DFT results

formula  theory  remark  adsorption energy from the free atom (negative if bound) [eV]
single Mo adatom on the Cu(111) surface alloy with 25 at.% Ge in the outermost layer  r2SCAN+rVV10  this method missed its lab check on metal adatoms; the added element's arrangement is assumed  -2.265
isolated iridium adatom on the (0001) surface of ruthenium subjected to 3% tensile biaxial strain  PBEsol  the same calculation in r2SCAN+rVV10 missed its lab check on metal adatoms  -7.243
isolated Ru adatom on one Cu layer pseudomorphic with Ir(111)  r2SCAN+rVV10  this method missed its lab check on metal adatoms; the adatom is metastable, as it's lower once it enters or rearranges the surface; it's partly embedded in the top layer; the added element's arrangement is assumed  -4.037
a single Mo adatom on W(110) with Pb in a quarter of its top layer  r2SCAN+rVV10  this method missed its lab check on metal adatoms; the adatom is metastable, as it's lower once it enters or rearranges the surface; the added element's arrangement is assumed  -4.309
single Mo adatom on Mo(110) with 25% of the surface-layer atoms replaced by Co  PBEsol  the same calculation in r2SCAN+rVV10 missed its lab check on metal adatoms; the added element's arrangement is assumed  -6.252